PBE+D3(BJ) predicts that hexagonal TaWS<sub>2</sub>Se<sub>2</sub> (space group P-6m2) has a mean atomic volume of 19.3 Å^3/atom.
PBEsol gives Zr2Ni2GeSi3 (space group Pm) a mean atomic volume of 15.0 Å^3/atom.